Simulation summary

According to r2SCAN, LiEuH3 (Pm-3m) has a total magnetic moment per atom of 1.4 μB/atom.
At the r2SCAN level, Eu2 H6 Mg1 (P-3m1) shows a total magnetic moment per atom of 1.6 μB/atom.